First-principles data

Compound; Symmetry; Case; Functional; Work function φ [eV]
TaNbC2; -; thin film exposing the (10-10) face, about 8 Å thick, with Ge for the outermost C; DFT (r2SCAN); 5.20
PtNiAl3; P3m1; (11-20) slab, 8.2 Å film; DFT (r2SCAN); 4.80